First-principles data

formula; case; method; remark; anharmonic wavenumber (Morse estimate) [cm-1]
(101) surface of α-cristobalite SiO2 with 4.9 Q³ silanols/nm²; band of the O-H stretch of hydrogen-bonded OH bonded to Si (one mode per cell) at the reacting site after the step O-Mo(NMe2)3* → O-MoH(NMe2)2* + MeN=CH2 (earlier: Mo(NMe2)4 binds at O-H and loses NMe2 as HNMe2), lateral cell size 1.6 nm²; r2SCAN+rVV10; "such values missed their lab check in r2SCAN+rVV10; the product may have lower forms; rough for a hydrogen-bonded group"; 3194
β-Si3N4(0001) surface terminated with 6.0 NH2 and 6.0 NH per nm²; "band of the N-H stretch of hydrogen-bonded NH bonded to two Si (the higher in wavenumber of 2 such; one mode per cell) at the reacting site before the step N-H* + N-Hf(NH2)3* → (N)2Hf(NH2)2* + NH3 (earlier: HfCl4 binds at N-H and loses Cl as HCl, then NH3 replaces the grafted group's Cl with NH2, releasing HCl (three times)), lateral cell size 1.5 nm²"; r2SCAN+rVV10; "such values missed their lab check in r2SCAN+rVV10; rough for a hydrogen-bonded group"; 3224
a-InGaZnO4 (6.9 OH/nm²); band of the O-H stretch of hydrogen-bonded OH bonded to Ga and In (one mode per cell) at the reacting site before the step O-H* + O-AlCl2* → (O)2AlCl* + HCl (earlier: AlCl3 monomer binds at O-H and loses Cl as HCl), lateral cell size 1.2 nm²; r2SCAN+rVV10; "such values missed their lab check in r2SCAN+rVV10; one small patch, and a learned potential made the glass; other bonds also changed, which the equation doesn't show; rough for a hydrogen-bonded group"; 3078
(0001)-oriented α-Al2O3 with a hydroxylated surface (15.3 bridging OH sites/nm²); "band of the O-H stretch of weakly hydrogen-bonded OH bonded to two Al (the highest in wavenumber of 3 such; 2 modes per cell) at the reacting site after the step Ru(dmbd)(CO)3 → Ru(dmbd)(CO)2* + CO (dmbd = 2,3-dimethylbutadiene), lateral cell size 1.4 nm²"; r2SCAN+rVV10; "such values missed their lab check in r2SCAN+rVV10; the product may have lower forms; rough for a hydrogen-bonded group"; 3673
Ge(100)-(2×1), with one SH and one H on each dimer, and every SH on the same side of the row; band of the S-H stretch of weakly hydrogen-bonded SH bonded to Ge (one mode per cell) at the reacting site after the step S-H* + MoO2Cl2 → S-MoO2Cl* + HCl, 1.3 nm² cell; r2SCAN+rVV10; "the product may have lower forms; rough for a hydrogen-bonded group"; 2487